Computed values

formula; system; functional; normal kinetic energy of the Ge atom at 87.49 fs [eV]; normal kinetic energy of the Ge atom at 102.89 fs [eV]; normal kinetic energy of the Ge atom at 124.89 fs [eV]; normal kinetic energy of the Ge atom at 149.09 fs [eV]; normal kinetic energy of the Ge atom at 177.69 fs [eV]; normal kinetic energy of the Ge atom at 217.29 fs [eV]
dimerized Si0.5Ge0.5(100) (2×1) with one H adsorbed on every dimer atom; recoil ejection of Ge from the surface, outward normal kick of 11.21 eV, Ge site with 3 Ge-Ge and 1 Ge-Si bonds to the surface, 2.66 Å down from the uppermost atom, 1.22 nm² surface cell at 0 K, one trajectory; r2SCAN molecular dynamics; 3.54; 2.75; 1.90; 1.25; 0.81; 0.52